{"compound": "clean (110) surface of molybdenum", "system": "surface Mo atom (bonded to H and 10 Mo; level with the adsorbate-free surface's top heavy atom; one of 3 alike) beside reacted trisilylamine (split into H7NSi3 (on Mo) and 2 × H (on Mo)), coverage 0.89 per nm²", "method": "r2SCAN ΔSCF on r2SCAN+rVV10 geometries", "remark": "its lab check passed, but had no case like this; other products may be lower", "Mo 3d5/2 binding energy (referenced to the Fermi level, calibrated to one measured line) [eV]": 227.73, "Mo 3d5/2 core-level shift with respect to the substrate line [eV]": -0.16, "initial-state part of BE(Mo 3d5/2) − BE(substrate Mo 3d5/2) [eV]": -0.04, "final-state contribution to the Mo 3d5/2 core-level shift relative to the substrate peak [eV]": -0.12}